DFT results

Calculations on an ordered monolayer of the phosphonic acid C8H19O3P (R-PO(OH)2 → RPO3* + H2, R = octyl) on bare Cu(111) (5.21 molecules per nm², 2 per cell) with BEEF-vdW on rev-vdW-DF2 geometries (remark: not checked against measurements) yield a bare-substrate work function of 4.99 eV. With optB88-vdW on rev-vdW-DF2 geometries, we obtain for an ordered monolayer of the phosphonic acid C6H6F9O3P (R-PO(OH)2 → RPO3H* + ½ H2, R = 1H,1H,2H,2H-perfluorohexyl) on bare Mo(110) (3.58 molecules per nm², 1 per cell) (remark: not checked against measurements; noisy by about 0.05 eV) a bare-substrate work function of 4.85 eV. With optB88-vdW on rev-vdW-DF2 geometries, we obtain for an ordered monolayer of the phosphonic acid C11H25O3P (R-PO(OH)2 → RPO3H* + ½ H2, R = undecyl) on pristine W(110) (Γ = 4.72 molecules nm⁻², 1/cell) (remark: not checked against measurements; noisy by about 0.05 eV) a bare-substrate work function of 5.07 eV. With optB88-vdW on rev-vdW-DF2 geometries, we obtain for an ordered monolayer of the carboxylic acid C13H23F3O2 (R-COOH → RCOO* + ½ H2, R = 12,12,12-trifluorododecyl) on pristine Ru(0001) (Γ = 4.54 molecules nm⁻², 2/cell) (remark: not checked against measurements; noisy by about 0.05 eV) a bare-substrate work function of 5.32 eV. Calculations on an ordered monolayer of the thiol C2H6S (R-SH → RS* + ½ H2, R = ethyl) on pristine Au(111) (Γ = 4.58 molecules nm⁻², 1/cell) with BEEF-vdW on rev-vdW-DF2 geometries (remark: not checked against measurements; without the herringbone reconstruction) yield a bare-substrate work function of 5.34 eV. Calculations on an ordered monolayer of the thiol C8H18S (R-SH → RS* + ½ H2, R = octyl) on pristine Ag(111) (Γ = 5.56 molecules nm⁻², 2/cell) with optB88-vdW on rev-vdW-DF2 geometries (remark: not checked against measurements; noisy by about 0.05 eV) yield a bare-substrate work function of 4.79 eV. With optB88-vdW on rev-vdW-DF2 geometries, we obtain for an ordered monolayer of the thiol C18H38S (R-SH → RS* + ½ H2, R = octadecyl) on pristine Ir(111) (Γ = 5.24 molecules nm⁻², 1/cell) (remark: not checked against measurements; noisy by about 0.05 eV) a bare-substrate work function of 5.77 eV. With optB88-vdW on rev-vdW-DF2 geometries, we obtain for an ordered monolayer of the thiol C6H6S (R-SH → RS* + ½ H2, R = phenyl) on bare TiN(100) surface (Γ = 4.48 molecules nm⁻², 2/cell) (remark: not checked against measurements; noisy by about 0.05 eV) a bare-substrate work function of 3.19 eV.